Calculated properties

## HfZrZn2Ga4 [#139], ε_biax = +0.5% in the (110) plane
PET-OMat-S (machine-learned potential) results
strain energy per atom: 0.511 meV atom⁻¹
mean biaxial stress (tension positive): 0.973 GPa

## CaRh3Ge2 [P6/mmm], -1% uniaxial strain along [0001]
DFT-PBEsol results
strain energy per atom: 1.251 meV atom⁻¹
uniaxial tensile stress (negative in compression): -2.444 GPa

## Pb2CdSnTe4 [Cccm], +1.6% uniaxial strain along [100]
PET-OMat-S (machine-learned potential) results
strain energy per atom: 1.034 meV atom⁻¹
uniaxial tensile stress (negative in compression): 0.624 GPa

## Rh2Pt5 [#12], uniaxial strain ε = +1% along [100]
PET-OMAD-S (machine-learned potential) results
strain energy per atom: 0.967 meV atom⁻¹
uniaxial tensile stress (negative in compression): 2.108 GPa

## A15 V3Pd, uniaxial strain ε = +0.5% along [111]
PET-OMAD-S (machine-learned potential) results
strain energy per atom: 0.211 meV atom⁻¹
uniaxial tensile stress (negative in compression): 1.002 GPa

## ordered PbSe0.5S0.5 [#123], +1.5% shear deformation between [001] and [110]
r2SCAN+rVV10 results
strain energy per atom: 0.360 meV atom⁻¹
shear stress: 0.278 GPa

## Al6C3N2 [#166], uniaxial strain ε = -0.5% along [1-100]
DFT (r2SCAN) results
strain energy per atom: 0.161 meV atom⁻¹
uniaxial tensile stress (negative in compression): -1.150 GPa

## Ti2Tl3 [#43], +1.2% shear deformation between [001] and [010]
SevenNet-l3i5 (machine-learned potential) results
strain energy per atom: 0.152 meV atom⁻¹
shear stress: 0.180 GPa